First-principles data

Li₂RbKI₄ in Amm2 was studied in WC (remark: doubtful: it includes the strain energy of another functional's geometry), where its E_mix (ref. RbLiI₂ and KLiI₂, both Cmcm) equals 0.869 meV per atom.